First-principles data

Crystal, Case, Functional, Remark, Partition energy between C49-TiSi2 and Si0.5Ge0.5 (E in C49-TiSi2 minus E in Si0.5Ge0.5) [eV]
Bi in place of Ge or Si at the interface of C49-TiSi2(010) on Si0.5Ge0.5(001), 1.62×10¹⁴ per cm², HSE, the reference site may not be converged; a lone dopant may differ; an idealized interface; the same calculation in r2SCAN failed its lab check, 1.35